Calculated properties

Zr substituted at the Ta position in non-crystalline Ta₂N, averaged over sites / DFT-r2SCAN (remark: not checked against measurements; a learned potential made the glass) / substitutional energy with respect to bulk zirconium and bulk tantalum: -0.56 eV
Cu in place of one Ru atom 4.6 Å below the Ru(10-10) surface / r2SCAN+rVV10 on rescaled rev-vdW-DF2 geometries (remark: the same calculation in rev-vdW-DF2 missed its lab check on pure metals) / substitutional energy of Cu at the Ru site (μ_Cu and μ_Ru from the pure solids): 0.85 eV
Br_Ti point defect 4.2 Å beneath the Al-terminated (110) surface of γ-TiAl, Miller indices in the 4-atom cell setting / r2SCAN+rVV10 on rescaled rev-vdW-DF2 geometries (remark: the same calculation in rev-vdW-DF2 missed its lab check on pure metals; the slab may have a lower magnetic state) / formation energy of substitutional Br on the Ti site relative to HBr(g) − 1/2 H₂(g) and Ti(s): 2.65 eV
Ir in place of one Al atom 4.2 Å below the Al/Ni-terminated NiAl(110) surface / r2SCAN+rVV10 on rescaled rev-vdW-DF2 geometries (remark: the same calculation in rev-vdW-DF2 missed its lab check on pure metals) / substitutional energy of Ir at the Al site (μ_Ir and μ_Al from the pure solids): 1.53 eV
C in place of one Ta atom 2.2 Å below the Ta(110) surface, C relaxes off the site / rev-vdW-DF2 (remark: this method missed its lab check on pure metals; metastable, as a structure with a displaced host atom lies over 1 eV lower) / substitutional defect formation energy (μ_C from gaseous CH₄ minus 2 H₂, μ_Ta from bulk solid Ta): 2.80 eV / energy of the impurity at this site relative to the same kind of site 4.6 Å deep (negative means more stable here): -0.10 eV
Mo substituting for one Si atom at a depth of 5.6 Å in Si-terminated ZrSi₂(021), axes c < a < b, Mo relaxes off the site / r2SCAN+rVV10 on rescaled rev-vdW-DF2 geometries (remark: the same calculation in rev-vdW-DF2 missed its lab check on pure metals) / substitutional energy of Mo at the Si site (μ_Mo and μ_Si from the pure solids): 2.04 eV
substitutional fluorine impurity on a host site 4.0 Å below the stepped (321) face of molybdenum, relaxed F position: off-site / BEEF-vdW on rescaled rev-vdW-DF2 geometries (remark: the same calculation in rev-vdW-DF2 missed its lab check on pure metals) / formation energy of substitutional F on the Mo site relative to HF(g) − 1/2 H₂(g) and Mo(s): 3.82 eV
Ga in place of one W atom 3.1 Å below the Si-terminated tetragonal WSi2(112) surface / RPBE on rescaled rev-vdW-DF2 geometries (remark: the same calculation in rev-vdW-DF2 missed its lab check on pure metals) / substitution energy of Ga for W (Ga referenced to gas-phase GaH₃ minus 3/2 H₂, W to solid W): 1.56 eV / energy of the impurity at this site relative to the same kind of site 5.1 Å deep (negative means more stable here): -0.43 eV